Computed values

Task: estimate the evGW0@r²SCAN result for the potassium platinum sulfide K<sub>2</sub>PtS<sub>2</sub> [Cmc2<sub>1</sub>] (pressurized to 1 GPa).
Answer: calculated minimum direct band gap 3.491 eV

Q: What does rev-vdW-DF2 give for In<sub>2</sub>SeS [P3m1]?
A: The calculated minimum direct band gap is 0.299 eV.